First-principles data

We ran r2SCAN on one fluorine atom introduced into the amorphous Ti47N33O20 structure (one structural model, bottleneck (highest saddle) of the easiest percolating pathway, distances to Ti: 1.94, 1.97, 2.01 Å, zero-point energy neglected) (remark: not checked against measurements; the glass itself settled at a site, which makes this unsure; the glass itself settled at a saddle, which makes this unsure; a most stable site has a host atom moved to another place, and a lower one may have been missed; for H in metallic glasses such barriers are mostly above the measured ones; a learned potential made the glass) and found that its activation energy for diffusion Q_d is 3.01 eV. When an extra O atom in amorphous Ti42C17N41 (in one cell, at the highest saddle of the easiest endless path, with nearby atoms Ti 1.85, Ti 2.02, Ti 2.12 Å away, without zero-point energy) is calculated with RPBE on rescaled r²SCAN geometries (remark: not checked against measurements; a most stable site has a host atom moved to another place, and a lower one may have been missed; an unconverged hop may be higher; for H in metallic glasses such barriers are mostly above the measured ones; a learned potential made the glass), the activation energy for diffusion Q_d is 3.56 eV. When one bromine atom introduced into the amorphous Ti37Al27C36 structure (average over simulation cells, zero-point energy not included) is calculated with PBEsol on rescaled r²SCAN geometries (remark: not checked against measurements; a most stable site has a host atom moved to another place, and a lower one may have been missed; a site's energy may be too low, if the glass itself settled; the chain of hops may not join up in DFT; the glass itself settled at a site, which makes this unsure; for H in metallic glasses such barriers are mostly above the measured ones; a learned potential made the glass), the activation energy for diffusion Q_d is 3.22 eV. When one oxygen atom introduced into the amorphous Ta39Al14N47 structure (single configuration, highest saddle point along the easiest infinite (percolating) pathway, Al/Al/Ta neighbours at 1.90/1.94/1.99 Å, no zero-point correction) is calculated with RPBE on rescaled r²SCAN geometries (remark: not checked against measurements; the glass itself settled at a site, which makes this unsure; a most stable site has a host atom moved to another place, and a lower one may have been missed; an unconverged hop may be higher; for H in metallic glasses such barriers are mostly above the measured ones; a learned potential made the glass), the activation energy for diffusion Q_d is 2.23 eV. We ran PBEsol on rescaled r²SCAN geometries on one sulfur atom introduced into the amorphous TiSi structure (single cell, highest saddle of the easiest percolating path, neighbours Si 2.20, Ti 2.25, Ti 2.32, Ti 2.33 Å, no ZPE) (remark: not checked against measurements; a site's energy may be too low, if the glass itself settled; a most stable site has a host atom moved to another place, and a lower one may have been missed; one hop may have a higher saddle; an unconverged hop may be higher; for H in metallic glasses such barriers are mostly above the measured ones; a learned potential made the glass) and found that its activation energy for diffusion Q_d is 2.91 eV. We ran RPBE on rescaled r²SCAN geometries on an extra F atom in amorphous Ti35Si22N43 (in one cell, at the highest saddle of the easiest endless path, with nearby atoms Ti 1.99, Ti 2.00, Si 2.40 Å away, without zero-point energy) (remark: not checked against measurements; a site's energy may be too low, if the glass itself settled; a most stable site has a host atom moved to another place, and a lower one may have been missed; for H in metallic glasses such barriers are mostly above the measured ones; a learned potential made the glass) and found that its activation energy for diffusion Q_d is 2.75 eV. When one argon atom introduced into the amorphous WN structure (average over simulation cells, zero-point energy not included) is calculated with r2SCAN (remark: not checked against measurements; a most stable site has a host atom moved to another place, and a lower one may have been missed; leaves out a cell with no converged saddle; for H in metallic glasses such barriers are mostly above the measured ones; a learned potential made the glass), the activation energy for diffusion Q_d is 4.87 eV. When one fluorine atom introduced into the amorphous Ta4N structure (in a single cell, highest saddle point of the easiest unbounded migration path, Ta neighbours at 2.15, 2.17, 2.23, 2.30 Å, ZPE-uncorrected) is calculated with PBEsol on rescaled r²SCAN geometries (remark: not checked against measurements; a most stable site has a host atom moved to another place, and a lower one may have been missed; for H in metallic glasses such barriers are mostly above the measured ones; a learned potential made the glass), the activation energy for diffusion Q_d is 1.59 eV. When one sulfur atom introduced into the amorphous Ti37Al27C36 structure (average over simulation cells, zero-point energy not included) is calculated with RPBE on rescaled r²SCAN geometries (remark: not checked against measurements; a site's energy may be too low, if the glass itself settled; a cell of the glass isn't fully settled; the settled glass's own saddles weren't calculated, which makes the barrier unsure; a most stable site has a host atom moved to another place, and a lower one may have been missed; the glass itself settled at a site, which makes this unsure; for H in metallic glasses such barriers are mostly above the measured ones; a learned potential made the glass), the activation energy for diffusion Q_d is 2.03 eV. We ran r2SCAN on one bromine atom introduced into the amorphous WSi2 structure (in one cell, at the highest saddle of the easiest endless path, with nearby atoms Si 2.40, W 2.48, Si 2.50, Si 2.57, Si 2.72 Å away, without zero-point energy) (remark: not checked against measurements; a site's energy may be too low, if the glass itself settled; a most stable site has a host atom moved to another place, and a lower one may have been missed; for H in metallic glasses such barriers are mostly above the measured ones; a learned potential made the glass) and found that its activation energy for diffusion Q_d is 3.77 eV. We ran PBEsol on rescaled r²SCAN geometries on one fluorine atom introduced into the amorphous Ti42C17N41 structure (average over simulation cells, zero-point energy not included) (remark: not checked against measurements; a site's energy may be too low, if the glass itself settled; a cell of the glass isn't fully settled; the settled glass's own saddles weren't calculated, which makes the barrier unsure; a most stable site has a host atom moved to another place, and a lower one may have been missed; the glass itself settled at a site, which makes this unsure; for H in metallic glasses such barriers are mostly above the measured ones; a learned potential made the glass) and found that its activation energy for diffusion Q_d is 2.74 eV. When one boron atom introduced into the amorphous Ta4N5 structure (in one cell, at the highest saddle of the easiest endless path, with nearby atoms N 1.44, N 1.46, Ta 2.36, Ta 2.39, Ta 2.41, Ta 2.62, Ta 2.77 Å away, without zero-point energy) is calculated with PBEsol on rescaled r²SCAN geometries (remark: not checked against measurements; a most stable site has a host atom moved to another place, and a lower one may have been missed; the chain of hops may not join up in DFT; for H in metallic glasses such barriers are mostly above the measured ones; a learned potential made the glass), the activation energy for diffusion Q_d is 3.14 eV. We ran PBEsol on rescaled r²SCAN geometries on one chlorine atom introduced into the amorphous W4N structure (average over simulation cells, zero-point energy not included) (remark: not checked against measurements; a most stable site has a host atom moved to another place, and a lower one may have been missed; an unconverged hop may be higher; for H in metallic glasses such barriers are mostly above the measured ones; a learned potential made the glass) and found that its activation energy for diffusion Q_d is 3.13 eV. When one bromine atom introduced into the amorphous TaN structure (in one cell, at the highest saddle of the easiest endless path, with nearby atoms Ta 2.48, N 2.55, Ta 2.56, Ta 2.68, Ta 2.77, Ta 2.79, Ta 2.79, Ta 3.07 Å away, without zero-point energy) is calculated with RPBE on rescaled r²SCAN geometries (remark: not checked against measurements; a cell of the glass isn't fully settled; the settled glass's own saddles weren't calculated, which makes the barrier unsure; a most stable site has a host atom moved to another place, and a lower one may have been missed; for H in metallic glasses such barriers are mostly above the measured ones; a learned potential made the glass), the activation energy for diffusion Q_d is 4.09 eV. We ran RPBE on rescaled r²SCAN geometries on an extra Cl atom in amorphous Ru72B28 (in one cell, at the highest saddle of the easiest endless path, with nearby atoms Ru 2.16, Ru 2.16, Ru 2.19, Ru 2.67 Å away, without zero-point energy) (remark: not checked against measurements; a most stable site has a host atom moved to another place, and a lower one may have been missed; one hop may have a higher saddle; for H in metallic glasses such barriers are mostly above the measured ones; a learned potential made the glass) and found that its activation energy for diffusion Q_d is 2.63 eV.